Simulation summary

Within r2SCAN+rVV10, CrBiBr$_6$ in No. 5 is found to have a lattice parameter along the a axis of 6.800 Å, a unit-cell parameter b of 11.82 Å, a cell length c of 6.588 Å, a D$_{calc}$ of 4.940 g/cc, a mean distance to the closest neighbouring atom of 2.564 Å and an angle between the a and c axes of the conventional cell of 109.9 degrees.

SnCdPb$_2$S$_4$ in No. 99 was studied in r2SCAN, where its lattice parameter along the a axis equals 4.139 Å, its cell length c equals 11.59 Å, its D$_{calc}$ equals 6.469 g/cc and its mean distance to the closest neighbouring atom equals 2.738 Å.

tribromofluoromethane in No. 62 (at 6 GPa) was studied in B1WC, where its calculated bandgap energy equals 4.60 eV.

Within LDA, Au$_2$SO$_3$ in No. 14 (remark: doubtful: it includes the strain energy of another functional's geometry) is found to have a formation enthalpy of -0.68 eV per atom.

Within TM, BiAu$_2$Cs$_4$P in No. 38 is found to have a CBM effective mass of 0.44 m_e.

SnHf$_3$S$_7$Se in No. 156 was studied in rev-vdW-DF2, where its bulk elastic modulus equals 37 GPa.

Within TM, HfSnPtSe6 in R3 (remark: doubtful: it includes the strain energy of another functional's geometry) is found to have a formation enthalpy of -0.67 eV per atom.

GaFe$_2$ in No. 164 was studied in rMGGAC, where its magnetization M equals 1.70 μ_B/atom.